Calculations on N_O-Zr_Sc in cubic Sc2O3 (space group Ia-3, cubic) (in its lowest form at each charge) with DFT-r2SCAN (remark: not checked against measurements) yield a transition level above valence band (+1/0) of 0.95 eV, a pressure coefficient of the transition level's height above the valence band (+1/0) of -3 meV/GPa and a pressure coefficient of the transition level's depth below the conduction band (+1/0) of 12 meV/GPa.
With DFT-HSE06, we obtain for an interstitial H atom close to the interface between SiO2 and 4H-SiC(1-100) (1.8 Å into the 4H-SiC from interface 2, bonded to 1 Si at charge +1, bonded to 1 Si at charge -1, Fermi level at the VBM of 4H-SiC, against H2 molecules) (remark: one site in one model; the defect moves or rebonds away from this site; not checked against measurements) a formation energy (charge +1) of 0.36 eV.
Calculations on Zn on Y's site in cubic Y2O3 (space group Ia-3) (on the Y site with 6 O neighbours at a mean 2.28 Å, net spin 1 μB at charge -2 and 0 μB at charge -3) with DD-r²SCAN (remark: it has rearranged away from the named sites; one charge is never the lowest (negative U)) yield a transition level above valence band (-2/-3) of 6.00 eV and a transition level below conduction band (-2/-3) of 0.82 eV.
With HSE06 on r²SCAN geometries, we obtain for an O atom (bonded to 4 In; 3.13 Å from the defect) at interstitial H (charge -1; as a hydroxyl; nearest metals Ga at 2.6 Å, In at 2.7 Å, In at 2.7 Å, In at 2.8 Å and Ga at 3.0 Å) in amorphous In-Ga oxide (In:Ga = 2:1) (remark: such values missed their lab check; a learned potential made the glass; it may ionize in a larger cell; metals trap two of the electrons, and in HSE06 such forms are almost never as stable as charge +1) a quadrupole coupling C_Q of ¹⁷O of 3.12 MHz.
Calculations on the reaction 2 MoOCl4(g) + 3 H2(g) → Mo(s) + MoO2Cl2(g) + 6 HCl(g) with RPBE//rev-vdW-DF2 (remark: this method missed its lab check, putting depositions too far uphill) yield an electronic reaction energy of 0.62 eV, a reaction free energy with each gas at 1 bar (200 °C) of -0.89 eV, a reaction free energy with each gas at 1 bar (300 °C) of -1.20 eV and a reaction free energy with each gas at 1 bar (400 °C) of -1.51 eV.
With PBEsol at r²SCAN's lattice, we obtain for N_O-S_O in zincite (ZnO) (charge +2, C1 symmetry, local vibrational mode: the 2nd highest of 4, shared by the defect's S and N, in a phonon gap) (remark: its lab check passed, but had no case like this) a harmonic wavenumber of 371 cm-1.
With rev-vdW-DF2, we obtain for CH3CH2CH3 adsorbed on Al/Cu-terminated η2-CuAl(001) (axes b < c < a) a C-C bond length within the adsorbate of 1.53 Å.
With r²SCAN+rVV10, we obtain for Ti2 supported on trimethylsilylated α-cristobalite SiO2(101) with OSiMe3 and OH surface densities of 2.4 and 2.4 nm⁻², respectively (lowest heaped or upright form) (remark: may include a change of the surface itself; an atom lies within the surface) a shortest Ti-Ti distance within the cluster of 1.94 Å, a shortest distance to a surface H atom of 2.20 Å, a net Bader charge on the cluster of 0.52 e, a net Hirshfeld spin moment on the cluster of 1.8 μB and an adhesion energy against the free cluster frozen in this shape (positive if bound) of 1.45 eV.